Simulation summary

Q: What does r2SCAN give for an O vacancy with 2 H atoms added near the interface between amorphous SiO₂ and β-Ga₂O₃(2̄01) (distance into β-Ga₂O₃ from interface 1: 1.0 Å) (remark: one site in one model; the passivant doesn't stay bonded at the defect; a nearby site is lower; a lower state of another sort isn't counted; includes a wider rearrangement of the stack; its depth differs with its charge; not checked against measurements)?
A: The binding energy (positive if bound) relative to 2 separate atoms of interstitial H 5.2 Å into the β-Ga2O3 (Fermi level at the VBM of β-Ga2O3) is 0.04 eV.